Calculated properties

PET-OMat-S (machine-learned potential) predicts that CGdIr₃ (Pm-3m) has an isotropic Poisson ratio (VRH) of 0.353, a longitudinal sound velocity v_l (polycrystalline) of 4.473 km/s, a transverse wave speed c_T in a polycrystalline solid of 2.131 km/s and a Debye temperature from elastic wave velocities of 289.2 K. r2SCAN gives D022 NbPd₃ an E_f of -0.45 eV/atom. LDA predicts that a two-dimensional crystal of boron monoselenide has an electron affinity (EA) of 3.31 eV. PBEsol predicts that ordered BiTa₀.₅Nb₀.₅O₄ (P-1) (periodic 2/2 multilayer) has an E_f of -2.27 eV/atom. PBEsol gives IrPtRh₆ (P4/mmm) (periodic 1/1 multilayer) an E_f of -0.02 eV/atom. MS2 gives AlB2-type zirconium boride a DOS within ~0.4 eV of E_F of 0.103 states/eV per atom. PET-OMat-S (machine-learned potential) predicts that Sc2Fe2CoAl (C2/m) has a Debye temperature from elastic wave velocities of 422.7 K. PBEsol predicts that AgCuAuI2Br2 (C2) (1 + 1 superlattice) has a DOS within ~0.4 eV of E_F of 0.726 states/eV per atom. PBEsol gives In₃Ni₂ (P-3m1) a calculated energy gap of 0.00 eV. r2SCAN gives MoPdPt (Cmmm) (1 + 1 superlattice) a density of 14.60 g cm⁻³, an average nearest-neighbor distance of 2.733 angstrom, a unit cell dimension a of 3.890 angstrom, a b lattice parameter of 11.93 angstrom, a lattice constant c of 3.897 angstrom and an average distance between Pd and its 12 nearest neighbours of 2.788 angstrom. MACE-MPA-0 (machine-learned potential) gives Hf₄V (C2/m) an E_f of 0.15 eV/atom. revTPSS gives LaNiSnSi (Cmcm) (remark: doubtful: it includes the strain energy of another functional's geometry) an E_f of -0.81 eV/atom. PBEsol+DMFT gives AlB₂Ni₂ (Cmmm) a largest persistent d-electron local moment in the paramagnet of 0.007 Bohr magnetons, a maximum instantaneous local moment of a d shell of 1.016 Bohr magnetons and a mass enhancement factor of 1.115. HSE06+BSE gives GeO₄Ti (I4₁/a) an E_B of the lowest-lying direct exciton of 0.437 eV, an E_X (lowest bright state) of 3.850 eV, a strong-absorption edge at α = 10 × 10⁴ cm⁻¹ of 3.702 eV, a reflectance (589 nm) of 18.67 % and a refractive index at 589 nm of 2.522. HSE06 gives T-YTaO4 (I41/a) a strong-absorption edge at α = 10 × 10⁴ cm⁻¹ of 6.409 eV, a reflectance (589 nm) of 11.84 %, a refractive index at 589 nm of 2.049, an extinction coefficient at 589 nm of 0.000, a refractive index at 193 nm of 2.813 and an extinction coefficient at 193 nm of 0.156. PBEsol predicts that As₂HfRh₂ (P-3m1) has a calculated energy gap of 0.00 eV. HSE06 predicts that ordered V₂CSn₀.₅Ge₀.₅ (P-6m2) (periodic 1/1 multilayer) has a calculated energy gap of 0.00 eV. PET-OMat-S+D3(BJ) (machine-learned potential) gives AgCuN₄P₂ (I-4) (periodic 1/1 multilayer) a bulk modulus K of 191 GPa. r²SCAN+D3(BJ) predicts that molybdenum diphosphide (Cmc2₁) has a volume of 14.5 Å³ per atom. vdW-DF-C09 gives TaTi (P-6m2) (1 + 1 superlattice) a DOS within ~0.4 eV of E_F of 1.394 states/eV per atom. vdW-DF-cx gives Sc2BiSb (P3m1) (4 + 4 superlattice) (remark: doubtful: it includes the strain energy of another functional's geometry) an E_f of -0.87 eV/atom. r²SCAN+rVV10 predicts that Cl₂Cu₂IRb (P2₁/m) has a calculated energy gap of 2.39 eV. HSE06 predicts that AlBMn (C2/m) has a volume of 10.1 Å³ per atom. PET-OMat-S (machine-learned potential) predicts that ClCuINa (P3m1) has a volume of 29.4 Å³ per atom.